First-principles data

* monolayer-H-terminated 4H-SiC(000-1), one H per surface C atom, after adsorbing 3.1 HF per nm², 0.98 nm² surface cell: r2SCAN+rVV10 (remark: a rebuilt layer, which a real surface needn't reach; on the hexagonally stacked one of this polytype's two terraces) mean QTAIM (Bader) atomic charge in the starting surface, surface C subsequently bonded to 1 added H -2.42 e, post-modification mean Bader charge of surface C bound to 1 added H -1.70 e, average initial length of the C–Si back bonds left unbroken by the modification, for surface C atoms that bond to 1 added H 1.877 Å, average backbond length to Si after the modification for surface C bound to 1 of the added H (intact backbonds only) 1.866 Å
* amorphous SiO2 with an orthorhombic Hf0.5Zr0.5O2(100) overlayer, Zr atom (bonded to 6 O at 1.99 to 2.26 Å; 2.1 Å from the defect's centre; 4.1 Å into the orthorhombic Hf0.5Zr0.5O2 from the interface) at an O vacancy (charge 0; 5.9 Å into the orthorhombic Hf0.5Zr0.5O2 from the interface) in a stack: HSE06 ΔSCF (remark: atoms' shifts narrowly missed their lab check; one small model of the interface; the alloy is an ordered stand-in) Zr 3d core-level shift from the average line within undefected orthorhombic-phase Hf0.5Zr0.5O2 -0.93 eV
* P42/nmc tetragonal ZrO2:(Y,H), Y on 3.12% of cation sites, H on 1.56% of anion sites, fully relaxed Zr31YO63H supercell, one special quasi-random structure: r2SCAN+rVV10 ⟨Z*⟩ of Y 3.91 e, ⟨Z*⟩ of Zr 5.44 e, ⟨Z*⟩ of O -2.72 e, ⟨Z*⟩ of H -0.96 e
* V2AlC (P63/mmc), Mo atom occupying a vanadium lattice site: r2SCAN meta-GGA (remark: not checked against measurements) Mo impurity formation energy, referenced to bulk Mo and bulk V 0.76 eV